magnesium niobium ruthenium boride MgNb₂Ru₅B₂ in P4/mbm, No. 127 | DFT-r2SCAN | number of electrons in occupied 4d states per Nb atom: 4.0 | occupied Nb 4d band center relative to the Fermi level: -2.68 eV | number of electrons in occupied 4d states per Ru atom: 7.3 | occupied Ru 4d band center relative to the Fermi level: -2.65 eV | number of electrons in occupied 2p states per B atom: 2.4 | occupied B 2p band center relative to the Fermi level: -4.27 eV
La₄ScZn₅ intermetallic in P4/mmm, No. 123 | DFT-r2SCAN | number of electrons in occupied 5d states per La atom: 2.7 | occupied La 5d band center relative to the Fermi level: -1.58 eV | number of electrons in occupied 4f states per La atom: 0.2 | occupied La 4f band center relative to the Fermi level: -0.97 eV | number of electrons in occupied 3d states per Sc atom: 2.0 | occupied Sc 3d band center relative to the Fermi level: -1.38 eV
Ge1 Pt3 Si2 in P2₁/m, No. 11 | DFT-r2SCAN | number of electrons in occupied 5d states per Pt atom: 9.0 | occupied Pt 5d band center relative to the Fermi level: -4.40 eV | number of electrons in occupied 4s states per Ge atom: 1.5 | occupied Ge 4s band center relative to the Fermi level: -9.15 eV | number of electrons in occupied 4p states per Ge atom: 2.7 | occupied Ge 4p band center relative to the Fermi level: -4.51 eV
HfBi₂ intermetallic in Pnnm, No. 58 | r²SCAN+rVV10 | number of electrons in occupied 5d states per Hf atom: 3.1 | occupied Hf 5d band center relative to the Fermi level: -2.37 eV | number of electrons in occupied 6s states per Bi atom: 1.7 | occupied Bi 6s band center relative to the Fermi level: -11.31 eV | number of electrons in occupied 6p states per Bi atom: 3.3 | occupied Bi 6p band center relative to the Fermi level: -3.18 eV
V4SiSe4S4 in F-43m | DFT-r2SCAN | number of electrons in occupied 3d states per V atom: 3.8 | V 3d-band center vs. VBM (occupied states): -1.91 eV | number of electrons in occupied 3p states per Si atom: 2.2 | number of electrons in occupied 4p states per Se atom: 4.6 | Se 4p-band center vs. VBM (occupied states): -3.36 eV | number of electrons in occupied 3p states per S atom: 4.5
Ba6 N1 Sb2 in Cmce, No. 64 | r²SCAN+rVV10 | number of electrons in occupied 5p states per Ba atom: 6.0 | occupied Ba 5p band center relative to the Fermi level: -14.30 eV | number of electrons in occupied 5s states per Sb atom: 1.8 | occupied Sb 5s band center relative to the Fermi level: -8.84 eV | number of electrons in occupied 5p states per Sb atom: 4.8 | occupied Sb 5p band center relative to the Fermi level: -2.06 eV
AgIn₃ intermetallic in Pm3̄m, No. 221 | DFT-r2SCAN | number of electrons in occupied 4d states per Ag atom: 9.7 | occupied Ag 4d band center relative to the Fermi level: -5.53 eV | number of electrons in occupied 5s states per In atom: 1.2 | occupied In 5s band center relative to the Fermi level: -5.29 eV | number of electrons in occupied 5p states per In atom: 1.9 | occupied In 5p band center relative to the Fermi level: -3.23 eV
Pd₉Au₂In intermetallic in P4/mmm, No. 123 | DFT-r2SCAN | number of electrons in occupied 5p states per In atom: 1.9 | occupied In 5p band center relative to the Fermi level: -3.66 eV
potassium cadmium zinc oxide K₂CdZn₂O₄ in C2/m, No. 12 | DFT-r2SCAN | number of electrons in occupied 2p states per O atom: 5.3 | O 2p-band center vs. VBM (occupied states): -2.25 eV
Hf4CN3 in R-3m | DFT-r2SCAN | number of electrons in occupied 5d states per Hf atom: 2.5 | occupied Hf 5d band center relative to the Fermi level: -4.64 eV | number of electrons in occupied 2p states per C atom: 3.4 | occupied C 2p band center relative to the Fermi level: -3.94 eV | number of electrons in occupied 2p states per N atom: 4.1 | occupied N 2p band center relative to the Fermi level: -5.72 eV
calcium bismuth tantalate in C2/m, No. 12 | DFT-r2SCAN | number of electrons in occupied 2p states per O atom: 5.0 | O 2p-band center vs. VBM (occupied states): -2.48 eV
Bi1 La6 Si2 in Immm, No. 71 | DFT-r2SCAN | number of electrons in occupied 5d states per La atom: 2.2 | occupied La 5d band center relative to the Fermi level: -1.41 eV | number of electrons in occupied 4f states per La atom: 0.1 | occupied La 4f band center relative to the Fermi level: -1.23 eV | number of electrons in occupied 3p states per Si atom: 2.8 | occupied Si 3p band center relative to the Fermi level: -2.17 eV
Cu4HfS4 in I-42m | DFT-r2SCAN | number of electrons in occupied 3d states per Cu atom: 9.7 | Cu 3d-band center vs. VBM (occupied states): -1.85 eV | number of electrons in occupied 5d states per Hf atom: 3.2 | number of electrons in occupied 3p states per S atom: 4.8 | S 3p-band center vs. VBM (occupied states): -3.89 eV
BaSrGdNbO6 in P-1 | DFT-r2SCAN | number of electrons in occupied 4d states per Nb atom: 2.5 | Nb 4d-band center vs. VBM (occupied states): -3.25 eV | number of electrons in occupied 2p states per O atom: 5.0 | O 2p-band center vs. VBM (occupied states): -1.69 eV
vanadium ruthenium boride V₇Ru₆B₈ in P6/m, No. 175 | DFT-r2SCAN | number of electrons in occupied 3d states per V atom: 3.8 | occupied V 3d band center relative to the Fermi level: -2.79 eV | number of electrons in occupied 4d states per Ru atom: 7.2 | occupied Ru 4d band center relative to the Fermi level: -3.43 eV | number of electrons in occupied 2p states per B atom: 2.6 | occupied B 2p band center relative to the Fermi level: -5.04 eV
ZrTaAl₄ intermetallic in F4̄3m, No. 216 | DFT-r2SCAN | number of electrons in occupied 4d states per Zr atom: 3.3 | occupied Zr 4d band center relative to the Fermi level: -2.29 eV | number of electrons in occupied 5d states per Ta atom: 4.2 | occupied Ta 5d band center relative to the Fermi level: -2.14 eV | number of electrons in occupied 3p states per Al atom: 2.3 | occupied Al 3p band center relative to the Fermi level: -4.43 eV